First-principles data

Calculations on Ir$_6$Pt [C2/m, No. 12] with GGA-PBEsol yield a volume of 14.2 Å³/atom.